hybrid DFT (HSE06) run on monoclinic O₁₂P₃U₂ in Cc, monoclinic finished: calculated bandgap energy = 1.79 eV
DFT (r2SCAN) run on monoclinic La-Ni-Pt compound La₄NiPt₂ in C2/m, monoclinic finished: shear modulus = 15.4 GPa, E-modulus = 41.8 GPa, Poisson's ratio ν = 0.36, mass per unit volume = 8.30 g/cm^3, hydrostatic bulk modulus = 48.6 GPa, Ranganathan–Ostoja-Starzewski anisotropy index = 0.41
hybrid DFT (HSE06) run on monoclinic rubidium barium niobium oxide Rb₂BaNb₂O₇ in C2/m, monoclinic finished: calculated bandgap energy = 3.14 eV
r2SCAN + spin-orbit coupling run on Li4SnGeO6 in C2 finished: spin splitting ΔEVB = 0.00 meV, conduction band spin-splitting energy = 0.00 meV